Computed values

Na2DyTmS4 [P2/m] | r²SCAN | CBM effective mass: 0.57 m0
C10H9BrN4S [P-1] | r²SCAN+rVV10 | CBM effective mass: 4.40 m0
RaLaCrTiO6 [F-43m] | r²SCAN+U | CBM effective mass: 1.00 m0
Ba5Sb8S17 [C2/c] | r²SCAN+rVV10 | CBM effective mass: 0.91 m0